First-principles data

In2STe2 (C2/m) by HSE06+D3(BJ) -> computed band-gap energy 1.96 eV
intermetallic Rh$_{4}$NiCu$_{5}$ (P3m1, #156) by r²SCAN -> formation energy from the elements 0.07 eV atom⁻¹
Ge$_{6}$O (P-31m, #162) by HSE -> computed band-gap energy 0.00 eV
Ba2FeH6 (Fm-3m) by optPBE-vdW -> optical absorption threshold at 10 per micron 3.084 eV, R(589 nm) 16.93 %, index of refraction n for 589 nm light 2.395, optical extinction coefficient at a wavelength of 589 nm 0.085, index of refraction n for 193 nm light 2.426, optical extinction coefficient at a wavelength of 193 nm 1.044